First-principles data

Q³ α-cristobalite SiO2(101) surface (4.9 SiOH nm⁻²), band of the bend of OH bonded to Si (mixed with the Si-O stretch of OH bonded to Si; the lower in wavenumber of 2 such; 3 modes per cell) at the reacting site after the step O-H* + Hf(OMe)4 → O-Hf(OMe)3* + MeOH, 1.6 nm² cell | r2SCAN+rVV10 (remark: such values missed their lab check in r2SCAN+rVV10; the product may have lower forms) | ω_harm (intensity-weighted mean) 900 1/cm
β-Si3N4(0001) with 6.0 NH2 and 6.0 NH per nm², band of the wag of NH2 bonded to Hf and Si (the 3rd highest in wavenumber of 3 such; one mode per cell) at the reacting site before the step N-H* + N-HfCl3* → (N)2HfCl2* + HCl (earlier: HfCl4 binds at N-H and loses Cl as HCl), 1.5 nm² cell | DFT (PBEsol) (remark: such values missed their lab check in r2SCAN+rVV10; less sure, as it couples to atoms that were held) | harmonic vibrational frequency 701 1/cm